Task: estimate the RPBE + transition-state theory with a kT/h prefactor result for intact Hf–O bond near the amorphous HfO2/amorphous InGaZn4O7 interface (0.9 Å into the amorphous HfO2 from interface 1, total charge 0, reaction: Hf-O + H2 → Hf-H + H-O) (remark: one path at one site in one model; the reactants have a lower arrangement; not checked against measurements).
Answer: log10(k_f/s⁻¹) with zero-point energy correction at 125 °C 10.3 and log10(k_f/s⁻¹) with zero-point energy correction at 400 °C 11.6

Task: estimate the LC-ωPBE + transition-state theory with a kT/h prefactor result for a Si dangling bond (back-bonded to two Ge and one Si) near the HfO2/SiO2/Si0.75Ge0.25(001) interface with Si0.75Ge0.25 strained to Si (0.6 Å into the Si0.75Ge0.25 from interface 4, the lower (001) face of Si0.75Ge0.25 against SiO2, total charge 0, reaction: Si• + HF → Si-F + H) (remark: one path at one site in one model; a route with other bond changes is lower; the released atom ends up bonded, not free; not checked against measurements).
Answer: log10(k_f/s⁻¹) with zero-point energy correction at 125 °C -8.3, log10(k_f/s⁻¹) with zero-point energy correction at 400 °C 0.6, log10 of the ZPE-corrected reverse rate constant in s⁻¹ at 125 °C -8.7 and log10 of the ZPE-corrected reverse rate constant in s⁻¹ at 400 °C 0.3

Q: What does RPBE + transition-state theory with a kT/h prefactor give for intact Hf–O bond near the amorphous HfO2/amorphous SiO2 interface (2.1 Å into the amorphous HfO2 from interface 1, total charge 0, reaction: Hf-O + H2 → Hf-H + H-O) (remark: one path at one site in one model; not checked against measurements)?
A: The log10(k_f/s⁻¹) with zero-point energy correction at 125 °C is -11.1, the log10(k_f/s⁻¹) with zero-point energy correction at 400 °C is -1.0, the log10 of the ZPE-corrected reverse rate constant in s⁻¹ at 125 °C is 10.8 and the log10 of the ZPE-corrected reverse rate constant in s⁻¹ at 400 °C is 11.9.

Q: What does HISS + transition-state theory with a kT/h prefactor give for a Ge dangling bond (backed by three Ge) near the interface of GeO2 on Ge(001) (model 2) (2.3 Å into the Ge from interface 1, total charge 0, reaction: Ge• + H2 → Ge-H + H) (remark: one path at one site in one model; the released atom ends up bonded, not free; not checked against measurements)?
A: The log10(k_f/s⁻¹) with zero-point energy correction at 125 °C is -1.1 and the log10(k_f/s⁻¹) with zero-point energy correction at 400 °C is 4.8.

Task: estimate the HSE06 + transition-state theory with a kT/h prefactor result for a Si dangling bond back-bonded to three C atoms near the interface of SiO2 on the polar (0001) and (000-1) faces of 4H-SiC (0.8 Å into the 4H-SiC from interface 1, the Si face, (0001), of 4H-SiC against SiO2, total charge 0, reaction: Si• + HF → Si-F + H) (remark: one path at one site in one model; the released atom ends up bonded, not free; more than one step, with one saddle converged; not checked against measurements).
Answer: log10(k_f/s⁻¹) with zero-point energy correction at 125 °C -1.0, log10(k_f/s⁻¹) with zero-point energy correction at 400 °C 4.9, log10 of the ZPE-corrected reverse rate constant in s⁻¹ at 125 °C -22.0 and log10 of the ZPE-corrected reverse rate constant in s⁻¹ at 400 °C -7.5

Q: What does RPBE + transition-state theory with a kT/h prefactor give for Ge_2O≡Ge dangling bond near the Ge(001)/Al2O3 interface (0.3 Å into the Ge from interface 2, the lower (001) face of Ge against Al2O3, total charge 0, reaction: Ge• + H2 → Ge-H + H) (remark: one path at one site in one model; the released atom ends up bonded, not free; an end point may not be fully relaxed; more than one step, with one saddle converged; the path dips below its start; not checked against measurements)?
A: The log10(k_f/s⁻¹) with zero-point energy correction at 125 °C is 1.3 and the log10(k_f/s⁻¹) with zero-point energy correction at 400 °C is 6.3.

Task: estimate the RPBE + transition-state theory with a kT/h prefactor result for V_O defect in the interface region of a-HfO2 on a-InGaZnO4 (6.7 Å into the amorphous InGaZnO4 from interface 2, total charge 0, reaction: the O vacancy + H2 → 2 H on its cations) (remark: one path at one site in one model; may include a change elsewhere in the stack; the reactants have a lower arrangement; not checked against measurements).
Answer: log10(k_f/s⁻¹) with zero-point energy correction at 125 °C 5.9 and log10(k_f/s⁻¹) with zero-point energy correction at 400 °C 9.0

Task: estimate the HISS + transition-state theory with a kT/h prefactor result for regular O atom near the a-Al2O3/a-InGaZnO4 interface (3.9 Å into the amorphous InGaZnO4 from interface 2, total charge +1, reaction: O-H → H on another O, sought towards the channel's middle) (remark: one path at one site in one model; may include a change elsewhere in the stack; the reactants have a lower arrangement; not checked against measurements).
Answer: log10(k_f/s⁻¹) with zero-point energy correction at 125 °C 10.8 and log10(k_f/s⁻¹) with zero-point energy correction at 400 °C 11.9

Task: estimate the r²SCAN + transition-state theory with a kT/h prefactor result for a Si dangling bond (backed by three Si, a model of the Pb1 centre) near the interface of Si4O5N2 on a Si(001) substrate (1.0 Å into the Si from interface 2, total charge 0, reaction: Si-H + HF → Si-F + H2) (remark: one path at one site in one model; not checked against measurements).
Answer: log10(k_f/s⁻¹) with zero-point energy correction at 125 °C -2.3, log10(k_f/s⁻¹) with zero-point energy correction at 400 °C 4.2, log10 of the ZPE-corrected reverse rate constant in s⁻¹ at 125 °C -9.8 and log10 of the ZPE-corrected reverse rate constant in s⁻¹ at 400 °C -0.3

Q: What does r²SCAN + transition-state theory with a kT/h prefactor give for a Si dangling bond (backed by one Ge, one O and one Si) near the interface of HfO2/SiO2 on Si0.5Ge0.5(001) strained to Si (0.4 Å into the Si0.5Ge0.5 from interface 4, the lower (001) face of Si0.5Ge0.5 against SiO2, total charge 0, reaction: Si-H → bare Si + H in a nearby bond) (remark: one path at one site in one model; the bonds that change differ from those named; the same calculation in HSE06 missed its lab check)?
A: The log10(k_f/s⁻¹) with zero-point energy correction at 125 °C is -21.1, the log10(k_f/s⁻¹) with zero-point energy correction at 400 °C is -7.0, the log10 of the ZPE-corrected reverse rate constant in s⁻¹ at 125 °C is 0.6 and the log10 of the ZPE-corrected reverse rate constant in s⁻¹ at 400 °C is 5.9.

Q: What does RPBE + transition-state theory with a kT/h prefactor give for a trivalent silicon defect bonded to three oxygen atoms near the SiO2/Si(001) interface in model 3 (3.6 Å into the amorphous SiO2 from interface 2, total charge 0, reaction: Si• + H2O → Si-OH + H) (remark: one path at one site in one model; the released atom ends up bonded, not free; not checked against measurements)?
A: The log10(k_f/s⁻¹) with zero-point energy correction at 125 °C is 4.7 and the log10(k_f/s⁻¹) with zero-point energy correction at 400 °C is 8.3.

Q: What does HSE06 + transition-state theory with a kT/h prefactor give for intact Zn–O bond near the amorphous SiO2/amorphous InGaZnO4 interface (0.6 Å into the amorphous SiO2 from interface 1, total charge 0, reaction: Zn-O + HCl → Zn-Cl + H-O) (remark: one path at one site in one model; not checked against measurements)?
A: The log10(k_f/s⁻¹) with zero-point energy correction at 125 °C is -20.2, the log10(k_f/s⁻¹) with zero-point energy correction at 400 °C is -6.4, the log10 of the ZPE-corrected reverse rate constant in s⁻¹ at 125 °C is 9.1 and the log10 of the ZPE-corrected reverse rate constant in s⁻¹ at 400 °C is 10.9.